HISS+SOC run on Ba4Sr8Mg3In (space group I4mm) (remark: doubtful: it includes the strain energy of another functional's geometry) finished: energy of mixing from BaSr2Mg and BaSr2In in the P4mm structure = -6.121 meV/atom
HSE12s run on Li2CaI4 (lithium calcium iodide) (space group #12), (110)-oriented surface, slab thickness = 4.3 Å finished: electron affinity = 2.39 eV